Simulation summary

At the r2SCAN+U level, monoclinic NiSrF5 (space group C2/c, monoclinic) shows a modulus of the nickel nuclear quadrupole coupling e²Qq/h of 36.6 MHz and a highest NQR transition frequency for Ni of 19.1 MHz.
At the r2SCAN level, tetragonal Sn2ZnMgSr (space group I-4m2, tetragonal) shows a modulus of the magnesium nuclear quadrupole coupling e²Qq/h of 3.35 MHz, a highest NQR transition frequency for Mg of 1.01 MHz, an electric field gradient (EFG) Vzz at zinc nuclei of -0.87 ×10²¹ V/m², an EFG asymmetry (Zn) of 0.00, a modulus of the zinc nuclear quadrupole coupling e²Qq/h of 2.56 MHz and a highest NQR transition frequency for Zn of 0.768 MHz.
According to r2SCAN+rVV10, RbNa2Sn2I7 (space group Imm2) has a modulus of the sodium nuclear quadrupole coupling e²Qq/h of 0.194 MHz, a highest NQR transition frequency for Na of 0.109 MHz, an electric field gradient (EFG) Vzz at tin nuclei of 1.37 ×10²¹ V/m² and an EFG asymmetry (Sn) of 0.26.
According to r2SCAN, tetragonal ZnRuTi2 (space group P4/mmm, tetragonal) has a modulus of the ruthenium nuclear quadrupole coupling e²Qq/h of 9.59 MHz, a highest NQR transition frequency for Ru of 2.88 MHz, an electric field gradient (EFG) Vzz at zinc nuclei of 1.51 ×10²¹ V/m², an EFG asymmetry (Zn) of 0.00, a modulus of the zinc nuclear quadrupole coupling e²Qq/h of 4.45 MHz and a highest NQR transition frequency for Zn of 1.33 MHz.
According to r2SCAN+rVV10, Li2PdI6 (space group P-31m) has a modulus of the iodine nuclear quadrupole coupling e²Qq/h of 1274 MHz and a highest NQR transition frequency for I of 381 MHz.
According to r2SCAN+U, monoclinic InMnCa2O5 (space group P2_1, monoclinic) has a modulus of the indium nuclear quadrupole coupling e²Qq/h of 108 MHz and a highest NQR transition frequency for In of 17.4 MHz.
At the r2SCAN level, trigonal ZnCeLiAs2 (space group P3m1, trigonal) shows a modulus of the zinc nuclear quadrupole coupling e²Qq/h of 5.94 MHz and a highest NQR transition frequency for Zn of 1.78 MHz.
At the r2SCAN level, Li4CrSbPo2O12 (space group P1) shows a modulus of the antimony nuclear quadrupole coupling e²Qq/h of 118 MHz and a highest NQR transition frequency for Sb of 35.4 MHz.
At the r2SCAN level, monoclinic TiSrGe2O7 (space group C2, monoclinic) shows a modulus of the titanium nuclear quadrupole coupling e²Qq/h of 33.1 MHz, a highest NQR transition frequency for Ti of 7.08 MHz, an electric field gradient (EFG) Vzz at germanium nuclei of -7.79 ×10²¹ V/m², an EFG asymmetry (Ge) of 0.77, a modulus of the germanium nuclear quadrupole coupling e²Qq/h of 36.9 MHz and a highest NQR transition frequency for Ge of 5.85 MHz.
According to r2SCAN, MgRuSi (space group Pnma) has a modulus of the ruthenium nuclear quadrupole coupling e²Qq/h of 84.7 MHz, a highest NQR transition frequency for Ru of 25.4 MHz, an electric field gradient (EFG) Vzz at silicon nuclei of 3.06 ×10²¹ V/m² and an EFG asymmetry (Si) of 0.16.
According to r2SCAN, Ca2Sc2Si2O (space group I4/mmm) has a modulus of the scandium nuclear quadrupole coupling e²Qq/h of 12.7 MHz, a highest NQR transition frequency for Sc of 2.63 MHz, an electric field gradient (EFG) Vzz at silicon nuclei of -0.57 ×10²¹ V/m², an EFG asymmetry (Si) of 0.00, an electric field gradient (EFG) Vzz at oxygen nuclei of 0.58 ×10²¹ V/m² and an EFG asymmetry (O) of 0.00.
According to r2SCAN+U, Na2NpVO6 (space group C2/m) has a modulus of the vanadium nuclear quadrupole coupling e²Qq/h of 2.44 MHz and a highest NQR transition frequency for V of 0.522 MHz.